- K2GeCl4F2 [C2/m, #12]: DFT (r2SCAN) hole effective mass along b 0.99 m_e, hole effective mass along c 1.4 m_e, effective hole mass m_h along the reciprocal axis a* 23 m_e